Q: What does PBE give for NaCuFeF$_6$ (C2/c, No. 15)?
A: The E$_{form}$ is -2.06 eV/atom.

Task: estimate the r²SCAN+rVV10 result for CaRuCuAs$_2$ (P4/nmm, No. 129).
Answer: E$_{form}$ -0.63 eV/atom

Task: estimate the r²SCAN+U result for Mn2TiO5 (P-1).
Answer: E$_{form}$ -2.46 eV/atom

Task: estimate the r²SCAN result for YOs$_2$O$_6$ (P2$_1$/m, No. 11).
Answer: E$_{form}$ -1.88 eV/atom

Task: estimate the PBE result for La$_2$IrSi$_2$ (P4/mbm, No. 127).
Answer: E$_{form}$ -0.78 eV/atom

Q: What does r²SCAN+U+rVV10 give for Fe$_7$Ti$_9$O$_{24}$ (P1, No. 1)?
A: The E$_{form}$ is -2.67 eV/atom.

Task: estimate the HSEsol result for LiBaBr$_3$ (Cmcm, No. 63).
Answer: E$_{form}$ -2.14 eV/atom

Task: estimate the r²SCAN+rVV10 result for Li$_4$Rh$_2$Cd$_3$Sn (R3m, No. 160).
Answer: E$_{form}$ -0.30 eV/atom